* calcium copper gallium silicide CaCu2GaSi [I4mm, tetragonal]: DFT-HSE06 (remark: without LO-TO splitting) ω_max(Γ) 313 cm^-1
* molybdenum ruthenium iridium silicide MoRuIrSi3 [Pmm2, orthorhombic]: DFT-PBEsol mean atomic volume 16 Å^3/atom
* ZrPt2Ag intermetallic [P4/mmm, tetragonal]: r²SCAN+SOC DOS near E_F (about ±0.2 eV) 0.271 states/eV per atom, average Fermi velocity 6.809 10⁵ m/s
* Be4IrGa [F-43m]: SevenNet-0+D3(BJ) (machine-learned potential) formation energy from the elements -0.4 eV per atom